With r2SCAN, we obtain for Yb2Ti2O5Se2 in C2/m a volume per atom of 15.4 Å3/atom.
Calculations on Y4Mg3Cu2 in C2/m with r2SCAN yield an ε″ (interband, 3 eV) of 10 and an ε″ (interband, 5 eV) of 3.9.
With r2SCAN, we obtain for BaAlV2O8 in P-3m1 a Re εr at 633 nm wavelength of 3.2 and an absorptive part ε2 of the complex permittivity for 633 nm light of 0.09.
Calculations on La2AlVO6 in P2_1/c with r2SCAN+U yield a computed smallest direct gap of 1.29 eV.
With HSE06, we obtain for Zn2PtO4 in P4_322 a computed smallest direct gap of 3.53 eV, a bandgap calculated with spin–orbit coupling (SOC) of 3.49 eV and a computed spin-orbit-corrected direct band-gap energy of 3.49 eV.
Calculations on SrZnV2O7 in P2_1/c with r2SCAN + spin-orbit coupling yield a VB spin splitting of 0.00 meV, a valence-band spin-splitting constant of 0.00 eV Å, a spin splitting of the conduction band of 0.00 meV and a spin-splitting parameter α of the conduction band of 0.00 eV Å.
Calculations on Ca4Al6CrO16 in I-4 with HSE06 yield a computed band gap of 4.26 eV.
Calculations on FeCo2 in P4/mmm with r2SCAN yield an average Bader charge of Fe of 0.26 e and an average Bader charge of Co of -0.13 e.
With r2SCAN+rVV10, we obtain for RbTmSnCl6 in P312 an energy separation between the two highest valence bands of 1.45 eV.
Calculations on AgPbBiF6 in P-31c with r2SCAN yield a computed smallest direct gap of 3.71 eV and a bandgap calculated with spin–orbit coupling (SOC) of 3.12 eV.
Calculations on MgGa2O4 in Cm with r2SCAN yield a B/G of 2.01, a longitudinal sound velocity of 7.73 km/s, a transverse speed of sound of 4.23 km/s, a Debye-averaged speed of sound of 4.72 km/s, a T_Debye of 648 K and a minimum lattice thermal conductivity κ_min of 1.9 W m-1 K-1.
With r2SCAN, we obtain for LaZnSnH in P4/nmm a Fermi-level DOS including spin-orbit effects of 0.08 per eV per atom.
With r2SCAN + spin-orbit coupling, we obtain for Rb2SnTe5 in I4/mcm a VB spin splitting of 0.00 meV, a valence-band spin-splitting constant of 0.00 eV Å, a spin splitting of the conduction band of 0.00 meV and a spin-splitting parameter α of the conduction band of 0.00 eV Å.
With r2SCAN, we obtain for Sr3Ni4Ga4 in I-43m an ε″ (interband, 0.5 eV) of 98, an ε″ (interband, 0.75 eV) of 69, an ε″ (interband, 1 eV) of 32, an ε″ (interband, 1.25 eV) of 17, an ε″ (interband, 1.5 eV) of 16 and an ε″ (interband, 2 eV) of 15.
With r2SCAN, we obtain for double perovskite NaBa2IO6 a m*_DOS (electrons) of 0.52 m₀, a NC (300 K) of 9.5e+18 per cm³, an energy separation between the two lowest conduction bands of 2.30 eV, a hole effective mass mp* of 2.9 m₀, a hole DOS effective mass of 8.8 m₀ and an effective density of states in the valence band at room temperature of 6.5e+20 per cm³.
Calculations on ScMn6Si6 in P6/mmm with r2SCAN yield a net magnetic moment μ of 0.00 μB/atom.
Calculations on CaSnSe3 in R-3 with r2SCAN + spin-orbit coupling yield a VB spin splitting of 0.00 meV, a valence-band spin-splitting constant of 0.00 eV Å, a spin splitting of the conduction band of 0.00 meV and a spin-splitting parameter α of the conduction band of 0.00 eV Å.
With r2SCAN, we obtain for Ca3Ga2 in P4/mbm a volume per atom of 28.1 Å3/atom.
Calculations on Ba2GaSb2 in Ibam with r2SCAN+rVV10 yield an ε″ (interband, 3 eV) of 11 and an ε″ (interband, 5 eV) of 7.4.
Calculations on La2Sn3Bi3 in Pmmm with r2SCAN+rVV10 yield a ħω_p (intraband, unscreened) of 6.39 eV, a smallest principal value of unscreened ħω_p of 5.70 eV, an energy of the lowest plasmon mode of 13.00 eV, a −Re(ε)/Im(ε) at a wavelength of 633 nm of 0.50, a total solar absorptance of an opaque surface of 27 % and a luminous transmittance of a 10 nm thick film of 20 %.
With r2SCAN, we obtain for Ti2RhAl in I4/mmm an average atomic basin volume of titanium from Bader analysis of 13.3 Å^3, an average atomic basin volume of rhodium from Bader analysis of 22.3 Å^3 and an average atomic basin volume of aluminum from Bader analysis of 12.3 Å^3.
With r2SCAN, we obtain for PdCu9Au2 in P4/mmm an ε″ (interband, 0.5 eV) of 138, an ε″ (interband, 0.75 eV) of 81, an ε″ (interband, 1 eV) of 29, an ε″ (interband, 1.25 eV) of 14, an ε″ (interband, 1.5 eV) of 11 and an ε″ (interband, 2 eV) of 11.
With r2SCAN+rVV10, we obtain for Na3CdSbSe4 in P2_1/c an average atomic basin volume of sodium from Bader analysis of 9.8 Å^3, an average atomic basin volume of cadmium from Bader analysis of 21.3 Å^3, an average atomic basin volume of antimony from Bader analysis of 26.8 Å^3 and an average atomic basin volume of selenium from Bader analysis of 38.3 Å^3.
With r2SCAN, we obtain for Y3RhPt2GaSn2 in Amm2 a zz component of the Rh electric-field-gradient tensor in its principal axis system of 8.57 ×10²¹ V/m², an asymmetry parameter of the electric field gradient at Rh of 0.44, a zz component of the Ga electric-field-gradient tensor in its principal axis system of 1.02 ×10²¹ V/m², an asymmetry parameter of the electric field gradient at Ga of 0.15, a magnitude of the Ga quadrupole coupling constant of 4.20 MHz and a highest ν_NQR(Ga) of 2.11 MHz.